When fcc lead (110) on monoclinic gallium telluride (20-1) is calculated with r2SCAN+rVV10 with HSE06 band edges (remark: this method failed a lab check: a barrier's change between two metals on one substrate), the n-type Schottky barrier height is 0.56 eV and the p-type Schottky barrier height is 1.09 eV.
We ran r2SCAN+rVV10 on I41/amd HfSiO4(100) on P42/mnm MgH2(110) and found that its interface separation energy is 1.00 J m⁻², its shortest nearest-neighbor distance across the interface is 1.97 Å and its interfacial dipole energy is -0.12 eV.
We ran HSE on the cubic beryllium selenide (110)/tetragonal copper gallium sulfide (110) interface and found that its ΔE_v (film relative to the substrate) is -0.43 eV.
We ran r2SCAN+rVV10 on Fm-3m Co2MnSi(111) on P-3m1 TiSe2(0001) and found that its interface separation energy is 1.96 J m⁻², its shortest nearest-neighbor distance across the interface is 2.26 Å and its ΔΦ (film relative to the substrate) is -1.32 eV.
When the hexagonal hafnium (10-11)/brownmillerite barium indate (100) interface is calculated with r2SCAN+rVV10, the shortest nearest-neighbor distance across the interface is 1.94 Å and the interfacial dipole energy is 1.01 eV.
We ran r2SCAN+rVV10 on the cubic zirconium nitride (100)/orthorhombic perovskite sodium magnesium fluoride (101) interface (remark: this method failed a lab check: work of separation) and found that its interface separation energy is 0.94 J m⁻².
We ran r2SCAN+rVV10 on the fcc palladium (110)/cubic SiGe (110) interface and found that its shortest nearest-neighbor distance across the interface is 2.31 Å and its interfacial dipole energy is -0.11 eV.
When P4/mmm TiAlN2(001) [rock salt (100)] on P-4m2 AlInP2(100) [zincblende (110)] is calculated with r2SCAN+rVV10, the shortest nearest-neighbor distance across the interface is 2.60 Å and the interfacial dipole energy is -2.78 eV.
We ran r2SCAN+rVV10 with HSE06 band edges on the Td-WTe2–1L-MoSSe (Se side down) interface (remark: this method failed a lab check: a barrier's change between two contacts, against spectra) and found that its n-type Schottky barrier height is 0.884 eV and its p-type Schottky barrier height is 1.064 eV.
When the orthorhombic Fe3Al2Si4 (001)/cubic zirconia (111) interface is calculated with r2SCAN+rVV10, the shortest nearest-neighbor distance across the interface is 1.84 Å and the interfacial dipole energy is -0.13 eV.
When P-3m1 SnS2(0001) on Pnma BaCO3(001) is calculated with r2SCAN+rVV10, the interface separation energy is 0.24 J m⁻², the shortest nearest-neighbor distance across the interface is 3.18 Å and the interfacial dipole energy is 0.86 eV.
We ran r2SCAN with HSE06 band edges on gadolinium/4H-SiC (0001) (remark: this method failed its lab check; 4f levels left out) and found that its n-type Schottky barrier height is 1.18 eV and its p-type Schottky barrier height is 1.96 eV.
When monolayer MoSi2N4 on Mg(10-10) is calculated with r2SCAN+rVV10, the energy per unit area to separate the interface into unrelaxed slabs is 0.243 J m⁻², the interface distance d is 3.392 Å, the contact work function is 3.679 eV and the sheet-induced vacuum level shift is -0.131 eV.
We ran r2SCAN+rVV10 on the hexagonal gallium nitride (10-10)/wurtz-stannite Cu2HgSiSe4 (110) interface and found that its interface separation energy is 0.67 J m⁻², its shortest nearest-neighbor distance across the interface is 1.97 Å and its interfacial dipole energy is 0.17 eV.
We ran r2SCAN+rVV10 on the bismuth (0001)/yttrium diboride (10−11) interface (remark: this method failed its lab check) and found that its work of interfacial separation per unit area is 1.29 J m⁻², its interfacial work of adhesion (bounded above by 2γ of the metal) is 0.62 J m⁻² and its contact angle θ is 0 deg.
When the cubic LaRh2 (110)/cubic aluminum phosphide (110) interface is calculated with r2SCAN+rVV10, the shortest nearest-neighbor distance across the interface is 2.30 Å and the interfacial dipole energy is -0.73 eV.
We ran r2SCAN+rVV10 on the platinum (111)/β-gallia-type gallium oxide (010) interface and found that its interface spacing is 2.06 Å.
When the tetragonal Si3Ge (110) [diamond structure (100)]/tetragonal zinc silicon arsenide (100) interface, coincidence cell 3 is calculated with r2SCAN+rVV10 with HSE06 band edges (remark: not checked against measurements), the ΔE_v (film relative to the substrate) is -0.06 eV and the ΔE_c (film relative to the substrate) is -0.93 eV.
When La dopant on the interfacial W site of the WSi2(110)/Si(001) contact (1.12×10¹⁴ per cm²) is calculated with HSE (remark: another sort of site lies lower; an idealized interface; the same calculation in r2SCAN failed its lab check), the site energy w.r.t. the main interface site (substitutional, 1st Si atomic layer) is -1.01 eV, the site preference energy for W substitution in the interface, measured from the main interface site is 0.00 eV and the energy for W-site substitution in the WSi2 interior with respect to the main interfacial site is 5.76 eV.
When the strontium (001)/niobium carbide (110) interface is calculated with r2SCAN+rVV10, the work of interfacial separation per unit area is 2.38 J m⁻², the interfacial work of adhesion (bounded above by 2γ of the metal) is 0.84 J m⁻², the contact angle θ is 0 deg and the interface spacing is 2.01 Å.
When the hexagonal scandium oxysulfide (0001)/tetragonal tin dioxide (110) interface is calculated with r2SCAN+rVV10, the interface separation energy is 0.86 J m⁻², the shortest nearest-neighbor distance across the interface is 2.18 Å and the interfacial dipole energy is -0.44 eV.
When the rock-salt gadolinium antimonide (100)/orthorhombic germanium monosulfide (100) interface is calculated with r2SCAN+rVV10 (remark: this method failed a lab check: work of separation), the interface separation energy is 0.62 J m⁻².
When Ca(111) on Mo-ended Mo2B(001) (CuAl2 structure) is calculated with r2SCAN+rVV10, the work of interfacial separation per unit area is 2.24 J m⁻², the interfacial work of adhesion (bounded above by 2γ of the metal) is 1.12 J m⁻², the contact angle θ is 0 deg and the interface spacing is 2.66 Å.
When the MAX-phase Ti2AlN (0001)/NaTl-type LiGa (111) interface is calculated with r2SCAN+rVV10, the interface separation energy is 2.42 J m⁻², the shortest nearest-neighbor distance across the interface is 2.53 Å and the ΔΦ (film relative to the substrate) is 1.78 eV.